DFT results

A C atom (in C2H6In; bonded to 3 H and In; C-In 2.14 Å) of the adsorbed product of the step O-H* + InMe3 → O-InMe2* + CH4 on amorphous Al₂O₃ bearing 7.2 OH groups per square nanometer (coverage 0.90 per nm²) was studied in r²SCAN ΔSCF on r²SCAN+rVV10 geometries (remark: its lab check passed, but had no case like this; one small patch, and a learned potential made the glass; the surface is metastable, as it has a lower form; the product may have lower forms), where its C 1s BE (vs. E_vac of the adsorbate-free surface, one-point calibration to experiment) equals 288.82 eV. N on O's site next to N on O's site in HfSiO4 (space group I41/amd) (charge +1, spin 1/2, about C1 symmetry, nucleus: N with 1 N at 1.37 Å, 1 Si at 1.78 Å and 1 Hf at 2.14 Å, part of the defect and with the most spin) was studied in r²SCAN on HSE06 geometries (remark: a lower, rearranged state exists), where its ¹⁴N NQCC equals -4.26 MHz and its Voronoi spin population of the atom equals 0.599 electrons.